First-principles data

α-cristobalite SiO$_{2}$(101) with a single-silanol density of 4.9 nm⁻², band of the S-H stretch of SH bonded to Hf (one mode per cell) at the reacting site after the step O-Hf(OMe)3* + H2S → O-Hf(OMe)2(SH)* + MeOH (earlier: Hf(OMe)4 monomer binds at O-H and loses OMe as MeOH), 1.6 nm² cell by r2SCAN+rVV10 (remark: not checked against measurements; the product may have lower forms) => infrared intensity (per cell, field normal to the surface) 0.2 km/mol